Calculated properties

We ran DFT (PBEsol) on a neutral Cr monovacancy (v(Cr)) (14-fold site) in V-Mo-Cr compound V4MoCr3 (Pmmm, orthorhombic) (periodic cell with 32 atoms) and found that its DOS within ~0.4 eV of EF is 1.024 states/eV per atom.
When a substitutional Rb impurity at the Ba site (RbBa) in barium niobium oxide (Ba2Nb5O9) (P4/mmm, tetragonal) (site fraction 1/4) is calculated with DFT (PBEsol), the DOS within ~0.4 eV of EF is 0.217 states/eV per atom.
We ran DFT (PBEsol) on a substitutional Rb impurity at the Ba site (RbBa) in Ba2PdO2F2 (I4/mmm, tetragonal) (site fraction 1/10) and found that its DOS within ~0.4 eV of EF is 0.459 states/eV per atom.
When the Mg-Sc-Ni compound MgSc3Ni2 (P4/mmm, tetragonal) is calculated with WC, the DOS within ~0.4 eV of EF is 0.814 states/eV per atom.